DFT results

- C2NbTi (P4/mmm): DFT (r2SCAN) elastic shear modulus 215 GPa, Young modulus 517 GPa, Poisson coefficient 0.20, crystal density 6.37 g/cm^3, modulus of hydrostatic compression 290 GPa, Ranganathan–Ostoja-Starzewski anisotropy index 0.06
- Cu5Ni2Pt (I4/mmm): DFT (r2SCAN) elastic shear modulus 65.4 GPa, Young modulus 176 GPa, Poisson coefficient 0.35, crystal density 11.2 g/cm^3, modulus of hydrostatic compression 191 GPa, Ranganathan–Ostoja-Starzewski anisotropy index 1.5
- Co2HfMn (Fm-3m): DFT (r2SCAN) elastic shear modulus 82.2 GPa, Young modulus 212 GPa, Poisson coefficient 0.29, crystal density 10.6 g/cm^3, modulus of hydrostatic compression 167 GPa, Ranganathan–Ostoja-Starzewski anisotropy index 0.35
- Ce2Ir7 (R-3m): DFT (r2SCAN) elastic shear modulus 85.3 GPa, Young modulus 228 GPa, Poisson coefficient 0.34, crystal density 17 g/cm^3, modulus of hydrostatic compression 234 GPa, Ranganathan–Ostoja-Starzewski anisotropy index 0.55
- HfZr2Fe3 (P4/mmm): DFT (r2SCAN) elastic shear modulus 65.4 GPa, Young modulus 169 GPa, Poisson coefficient 0.29, crystal density 9.21 g/cm^3, modulus of hydrostatic compression 134 GPa, Ranganathan–Ostoja-Starzewski anisotropy index 0.70
- AlMg2Pd4Y (R-3m): DFT (r2SCAN) elastic shear modulus 32.1 GPa, Young modulus 87.3 GPa, Poisson coefficient 0.36, crystal density 7.24 g/cm^3, modulus of hydrostatic compression 103 GPa, Ranganathan–Ostoja-Starzewski anisotropy index 0.80
- CuIn2Te4 (C2/m): r2SCAN+rVV10 elastic shear modulus 16.1 GPa, Young modulus 40.9 GPa, Poisson coefficient 0.27, crystal density 6.43 g/cm^3, modulus of hydrostatic compression 23.7 GPa, Ranganathan–Ostoja-Starzewski anisotropy index 2.2
- Al7Pd4Sr3 (C2/m): DFT (r2SCAN) elastic shear modulus 38.9 GPa, Young modulus 96.4 GPa, Poisson coefficient 0.24, crystal density 4.91 g/cm^3, modulus of hydrostatic compression 57.8 GPa, Ranganathan–Ostoja-Starzewski anisotropy index 0.55